With r²SCAN with a full core hole, we obtain for an O atom (neighbours Ga at 1.88 Å (which has 4 O), Zn at 2.00 Å (4 O), Zn at 2.04 Å (4 O), Zn at 2.10 Å (4 O)) in amorphous InGaZnO_x (In/Ga/Zn molar ratio 1/3/6) (defect-free, melt-quenched sample 7, broadened by 1 eV, energy scale aligned to the experimental peak of ZnO) (remark: not checked against measurements; a learned potential made the glass) a peak absorption cross section at the oxygen K edge (1st peak out of 2) of 1.12 Mb and an O K-edge absorption cross section at the 2nd of 2 peaks of 1.23 Mb.